DFT results

When SiH3N(CH3)2 on Si-terminated tetragonal MoSi2(112) with 14.5 preadsorbed F atoms per nm² (supercell area of 1.24 nm²) is calculated with rev-vdW-DF2 (remark: the surface itself rearranges; the layer has a lower arrangement that the search missed; may include a further rebuilding of the surface), the d(H_ads–Si_surf), shortest is 1.79 Å, the carbon–nitrogen bond length in the adsorbate is 1.46 Å, the nitrogen–silicon bond length in the adsorbate is 1.69 Å and the maximum Si–H bond distance in the adsorbate is 1.67 Å. We ran rev-vdW-DF2 on atomic H adsorbed on Si-terminated C54-TiSi2(111) precovered with 13.2 H per nm² (1.82 nm² cell) (remark: the surface itself rearranges; the layer rearranges into a lower form than its reference; the layer has a lower arrangement that the search missed; the search may have missed a lower arrangement of the layer; may include a further rebuilding of the surface) and found that its d(H_ads–Si_surf), shortest is 1.51 Å.